Calculated properties

We ran r²SCAN+rVV10 with HSE06 band edges on the cubic SrMg(110)/cubic La<sub>2</sub>Hf<sub>2</sub>O<sub>7</sub>(110) interface (remark: this method failed a lab check: a barrier's change between two metals on one substrate) and found that its electron injection barrier is 1.21 eV and its hole injection barrier is 4.69 eV.
When Fm-3m Pt(111) on R-3 Te4O9(0001) is calculated with r²SCAN+rVV10 (remark: this method failed a lab check: work of separation), the ideal work of separation (W<sub>sep</sub>) is 0.986 J/m2.